According to r²SCAN, NbYSr₂O₆ (No. 14) has an EFG Vzz (Nb) of 1.32 ×10²¹ V/m², a niobium electric field gradient (EFG) asymmetry parameter of 0.71, a magnitude of CQ(Nb) of 10.2 MHz and a highest Nb NQR frequency of 1.63 MHz.

At the r²SCAN level, Ga₉K₂Fr (No. 119) shows an EFG Vzz (Fr) of -15.7 ×10²¹ V/m², a francium electric field gradient (EFG) asymmetry parameter of 0.00, an EFG Vzz (K) of -1.62 ×10²¹ V/m², a potassium electric field gradient (EFG) asymmetry parameter of 0.41, a magnitude of CQ(K) of 2.37 MHz and a highest K NQR frequency of 1.22 MHz.

According to r²SCAN, Al₇Zn₃Ag₂ (No. 10) has an EFG Vzz (Ag) of -3.02 ×10²¹ V/m² and a silver electric field gradient (EFG) asymmetry parameter of 0.75.

At the r²SCAN level, InCu₅Sc₆ (No. 65) shows an EFG Vzz (In) of -2.16 ×10²¹ V/m², an indium electric field gradient (EFG) asymmetry parameter of 0.41, a magnitude of CQ(In) of 40.3 MHz and a highest In NQR frequency of 6.62 MHz.

According to r²SCAN, NaNb₄P₆O₂₄ (No. 148) has an EFG Vzz (Na) of -0.80 ×10²¹ V/m², a sodium electric field gradient (EFG) asymmetry parameter of 0.07, a magnitude of CQ(Na) of 2.02 MHz, a highest Na NQR frequency of 1.01 MHz, an EFG Vzz (P) of 1.25 ×10²¹ V/m² and a phosphorus electric field gradient (EFG) asymmetry parameter of 0.20.

At the r²SCAN level, Ni₃LiGe (No. 63) shows an EFG Vzz (Li) of -0.09 ×10²¹ V/m², a lithium electric field gradient (EFG) asymmetry parameter of 0.13, a magnitude of CQ(Li) of 0.088 MHz, a highest Li NQR frequency of 0.044 MHz, an EFG Vzz (Ge) of 0.63 ×10²¹ V/m² and a germanium electric field gradient (EFG) asymmetry parameter of 0.20.

At the r²SCAN level, NaCdVO4 (Cmcm) shows an EFG Vzz (Na) of -0.153 ×10²¹ V/m², a sodium electric field gradient (EFG) asymmetry parameter of 0.73, a magnitude of CQ(Na) of 0.384 MHz, a highest Na NQR frequency of 0.208 MHz, an EFG Vzz (Cd) of -17.1 ×10²¹ V/m² and a cadmium electric field gradient (EFG) asymmetry parameter of 0.62.

At the r2SCAN+U level, Ra₂NpO₁₀P₂ (No. 12) shows an EFG Vzz (Ra) of 12.4 ×10²¹ V/m², a radium electric field gradient (EFG) asymmetry parameter of 0.34, an EFG Vzz (P) of -2.93 ×10²¹ V/m² and a phosphorus electric field gradient (EFG) asymmetry parameter of 0.84.